formula	symmetry	system	functional	remark	result
Bi1 Sb1 Se1 Te2	R3m	two-dimensional crystal, 1-layer slab	DFT (PBE)	-	calculated bandgap 0.85 eV
Al6 Nb1 Ta1	Cmmm	neutral Nb-site vacancy, 32-atom simulation cell, -0.75% equibiaxial strain parallel to (010), a {001} plane of the underlying tetragonal lattice	DFT (PBEsol)	-	mean density of states in a window of roughly ±0.4 eV centred on EF 0.249 states/eV per atom
Fe1 Pt1 Si4	R-3m	-	DFT (PBEsol)	-	volume per atom 14.1 Å³/atom
theta-Al2O3	-	N dopant on an O site (site 2 of 3), 1 of 18 replaced	PBE+D3	-	total magnetization of the cell 1 μB; largest local magnetic moment (spin contribution) 0.886 μB
Rh2 Sn1	Pnma	-	PET-OMAD-S (machine-learned potential)	-	enthalpy of formation -0.39 eV per atom
C2 Ge1 Si2 Sn1	P3m1	-	DFT-LDA	-	mean density of states in a window of roughly ±0.4 eV centred on EF 0.125 states/eV per atom
B1 N1	P-6m2	two-dimensional crystal, 1-layer slab	PET-MAD-S 1.6 (machine-learned potential)	doubtful: it includes the strain energy of another functional's geometry	enthalpy of formation -1.39 eV per atom
chalcopyrite AgInSe2 (110)	I-42d	6.4 Å thick film	PBE+D3	-	E_vac − E_VBM 5.57 eV